First-principles data

Calculations on tetragonal LuGe₂TaO₆ [P4/mmm, no. 123] with DFT (PBEsol) yield an E_f of -1.90 eV atom⁻¹.